Simulation summary

At the RPBE ΔSCF on r²SCAN+rVV10 geometries level, a surface Ir atom (bonded to O and 9 Ir, and to O of the adsorbate; 1.1 Å below the adsorbate-free surface's top heavy atom; one of 2 alike) beside intact adsorbed O3 on (2×2)-O_fcc/Ir(111) at θ_O = 0.25 (at a coverage of 0.98/nm²) (remark: at best metastable, as a reacted form is lower) shows an Ir 4f7/2 binding energy (referenced to the Fermi level, calibrated to one measured line) of 60.97 eV and a ΔBE(Ir 4f7/2) vs. the substrate peak of 0.17 eV.